Computed values

At the PBEsol level, the band of the umbrella of CH3 bonded to C (mixed with the wag of CH2 bonded to C and N; 2 modes per cell) at the reacting site before the step (O)2Hf(NEtMe)2* + H2O → (O)2Hf(NEtMe)(OH)* + HNEtMe (earlier: Hf(NEtMe)4 binds at O-H and loses NEtMe as HNEtMe, then the grafted group loses NEtMe as HNEtMe to another O-H) on amorphous SiO2 surface model (OH coverage = 4.1 nm⁻²) (1.5 nm² surface cell) (remark: such values missed their lab check in r2SCAN+rVV10; one small patch, and a learned potential made the glass) shows an intensity-weighted average harmonic wavenumber of 1333 cm^-1.